Calculations on an O vacancy near the interface of SiO2 on the polar faces of 4H-SiC (5.6 Å into the amorphous SiO2 from interface 2, the C face, (000-1), of 4H-SiC against SiO2, total charge 0, reaction: Si-Si + H2O → Si-OH + H-Si) with HISS + transition-state theory with a kT/h prefactor (remark: one path at one site in one model; an end point may not be fully relaxed; not checked against measurements) yield a base-10 logarithm of the zero-point-corrected forward rate in s⁻¹ at 125 °C of -9.9, a base-10 logarithm of the zero-point-corrected forward rate in s⁻¹ at 400 °C of -0.3, a log10(k_rev/s⁻¹) with zero-point energy correction at 125 °C of -27.8 and a log10(k_rev/s⁻¹) with zero-point energy correction at 400 °C of -10.9.